Simulation summary

Task: estimate the AM05+SOC result for iron on the indium site in Cu3Au-type InPt₃ (1 out of 8).
Answer: DOS within ~0.4 eV of E_F 0.716 states/eV per atom, largest local magnetic moment (spin contribution) 3.322 μ_B and maximum absolute site-resolved orbital moment m_orb 0.042 μ_B

Q: What does AM05 give for a neutral ruthenium monovacancy (next to 8 Ti) in GaRu₃Ti₂ (P4/mmm) (cell size N_atoms = 24) (remark: doubtful)?
A: The DOS within ~0.4 eV of E_F is 0.565 states/eV per atom.

Task: estimate the DFT (PBEsol) result for a (11-20) slab of ordered ScTe₀.₅Se₀.₅ (P-6m2) (5.8 Å thick).
Answer: electron work function 3.28 eV

Task: estimate the HISS result for the (010) surface of Sr2AgGa (Amm2) (9.1 Å film) (remark: doubtful: it includes the strain energy of another functional's geometry).
Answer: surface energy per unit area 0.58 J/m2

Q: What does HSE06+D3 give for a 2D form of Br₂NbSe₂ (C2/m) (layer count 2)?
A: The electron effective mass m* is 3.00 mₑ.

Q: What does PBEsol+DMFT give for a neutral scandium antisite on the magnesium site in MgS₄ScTi (Imma) (cell size N_atoms = 28)?
A: The max. long-lived d moment (PM state) is 0.979 μ_B and the largest instantaneous d-electron local moment is 1.617 μ_B.

Q: What does DFT-LDA give for selenium on the tellurium site in As₃TeY₄ (Pmmm) (1 out of 4)?
A: The DOS within ~0.4 eV of E_F is 0.246 states/eV per atom.

Q: What does GAM give for platinum on the palladium site (site 2 of 3) in Cu₃In₂Pd₃ (Pmmm) (1 out of 12)?
A: The DOS within ~0.4 eV of E_F is 0.321 states/eV per atom.

Q: What does EAM (force field) give for Pt2Au (I4/mmm)?
A: The volume per atom is 16.4 Å^3/atom.

Q: What does DFT (PBEsol) give for CaRu2CP (Cmcm)?
A: The DOS within ~0.2 eV of E_F is 0.455 states/eV per atom.

Q: What does DFT (PBEsol) give for the (010) surface of LaSbP2 (Cm) (7.9 Å film)?
A: The electron work function is 4.51 eV.

Q: What does r2SCAN+D3(BJ) give for Si substituting for Al in AlSCl (P21/m) (1 in 8)?
A: The net magnetic moment of the simulation cell (spin only) is 1 μ_B and the largest local magnetic moment (spin contribution) is 0.231 μ_B.